{"formula": "CH₃CHCHN(CH₃)CH₃ on the Ni/Si-terminated (111) surface of NiSi", "xc": "detailed balance with unit sticking on rev-vdW-DF2", "remark": "this method missed its lab check on binding energies", "desorption rate constant at 200 °C, log10(k/s⁻¹)": -0.9, "desorption rate constant at 300 °C, log10(k/s⁻¹)": 2.7, "desorption rate constant at 400 °C, log10(k/s⁻¹)": 5.2}
{"formula": "bare Ru(0001) versus methylated amorphous SiO2 (a model of SiOCH), with 2.8 Si-CH3 and 1.4 OH per nm²", "case": "initial uptake of (2,4-dimethylpentadienyl)(ethylcyclopentadienyl)ruthenium after the inhibitor acetic acid (100 Pa; a layer with a one-molecule gap in each cell wherever it stays, which leaves SiOCH with none), precursor at 10 Pa", "xc": "transition-state theory on rev-vdW-DF2//r2SCAN+rVV10 (no better than guessing on published processes)", "remark": "this method missed its lab check on sticking probabilities; first steps on ideal surfaces, not a film's selectivity; one patch of a glass that a learned potential made; the limits are for a further step that takes 1 s or no time; the slab may have a lower form; this approach missed its lab check on selectivity; uptake on Ru(0001) is rough; uptake on SiOCH may be too low", "lower bound on log10(r_uptake on Ru(0001) / r_uptake on SiOCH) at 150 °C": -8.2, "upper estimate of log10 of the uptake rate on Ru(0001) relative to SiOCH at 150 °C": -6.7}
{"formula": "gaseous SiHF3", "case": "name: trifluorosilane", "xc": "ωB97M-V//ωB97X-D3(BJ)", "remark": "the ion is at best metastable", "electron affinity (adiabatic) [eV]": -0.74}
{"formula": "bare Ru(0001)", "case": "reaction Hf(NMe2)4 → C8H23HfN4* + H* (by C-H scission; Hf(NMe2)4 = tetrakis(dimethylamido)hafnium) at a full inhibitor layer of methoxytrimethylsilane (bound by SiMe3(OMe) → SiC4H11O* + ½ H2; 2.5 per nm²), less one molecule per cell,, 1.57 nm² cell", "xc": "rev-vdW-DF2//r2SCAN+rVV10", "remark": "not checked against measurements; a higher saddle may lie on the way; an unconfirmed saddle; the inhibitors move aside, over an unknown barrier", "TS energy relative to separated reactants [eV]": -0.66, "activation energy from the adsorbed state [eV]": 0.27, "change in transition-state energy on inhibition, inhibited minus uninhibited, most favourable site on each surface [eV]": 2.17}
{"formula": "the reaction Ru(dmbd)(CO)2* → Ru(CO)2* + dmbd* on Ru/Si-terminated CsCl-type RuSi(110)", "case": "dmbd: 2,3-dimethylbutadiene", "xc": "rev-vdW-DF2", "remark": "this method puts whole depositions too far uphill", "surface reaction energy ΔE, each adsorbate in its own cell [eV]": 0.08}
{"formula": "N,N'-diisopropylformamidine adsorbed on α-cristobalite SiO2(101) with 4.9 single silanols per nm²", "case": "non-dissociative adsorption, θ = 0.61 nm⁻²", "xc": "ωB97M-V//r2SCAN+rVV10", "remark": "the same calculation in r2SCAN+rVV10 missed its lab check", "adsorption energy, defined as E(adsorbate/surface) − E(surface) − E(free adsorbate) [eV]": -1.16}
{"formula": "amorphous InGaZnO₄ (a-InGaZnO₄)", "case": "O atom (of a hydroxyl; neighbours Zn at 1.99 Å (which has 5 O), Ga at 2.01 Å (5 O), Zn at 2.25 Å (4 O); H at 0.989 Å; 0.99 Å from the defect) at interstitial H (charge +1; as a hydroxyl; nearest metals Ga at 2.5 Å, Zn at 2.5 Å, Zn at 2.7 Å, Ga at 2.7 Å and Ga at 2.8 Å)", "xc": "DFT-r2SCAN", "remark": "not checked against measurements; a learned potential made the glass; includes a lasting rearrangement of the glass; without the cell's charged background, about 0.2 eV higher per unit of positive charge; with the core hole its sign may differ", "initial-state ΔBE(O 1s) vs. the O mean in the defect-free film [eV]": 0.42, "initial-state O 1s core-level binding energy shift relative to the same atom in the defect-free structure [eV]": 0.98}
{"formula": "Cl on O's site in amorphous In-Ga-Zn oxide (In:Ga:Zn = 1:1:2)", "case": "Fermi level at the conduction band minimum, against ½Cl2 and ½O2", "xc": "DFT-HSE06", "remark": "a learned potential made the glass; not checked against measurements", "standard deviation of the formation energy over sites, charge state +1 [eV]": 0.43}
{"formula": "interface between SiO₂ and Si(110)", "case": "Si dangling bond (backed by three Si, a centre of the Pb family) near the interface, z = 0.8 Å into Si, with z = 0 at interface 2", "xc": "HISS", "remark": "one site in one model; shallow levels aren't counted", "stable charge state at the Si VBM [e]": 1, "stable charge state at the Si CBM [e]": 0.00}
{"formula": "α-Al2O3", "sg": "R-3c", "case": "Sb on Al's site, charge -1, spin 1/2, about C3 symmetry, nucleus: Al with 6 O at 1.80 to 1.99 Å, 3.94 Å from the atom with the most spin, mean of 3 alike", "xc": "PBEsol on HSE06 geometries", "remark": "the isotropic part lacks core polarization", "a_iso(²⁷Al) [MHz]": 4.42, "axial hyperfine coupling constant b of ²⁷Al with A∥ = a + 2b [MHz]": 0.52}
{"formula": "reaction 3/2 [RhCl(PF3)2]2(g) + 11/4 Si2H6(g) → Rh3Si4(s) + 6 PF3(g) + 3/2 SiCl2(g) + 33/4 H2(g)", "xc": "optB88-vdW//rev-vdW-DF2", "remark": "this method missed its lab check, putting depositions too far uphill", "electronic energy change of the reaction, ΔE [eV]": -2.37, "Gibbs free energy of reaction at 200 °C and 1 bar partial pressure of each gas [eV]": -10.35, "Gibbs free energy of reaction at 300 °C and 1 bar partial pressure of each gas [eV]": -11.84, "Gibbs free energy of reaction at 400 °C and 1 bar partial pressure of each gas [eV]": -13.31}
{"formula": "monoclinic HfO₂", "sg": "P2₁/c", "case": "point defect Tiᵢ, N↑ − N↓ equivalent to 1 μB at q = +1 and 0 μB at q = 0", "xc": "DFT-HSE06", "remark": "the spin is unsure", "trap level E_t − E_v (+1/0) [eV]": 4.96, "trap depth E_c − E_t (+1/0) [eV]": 0.76}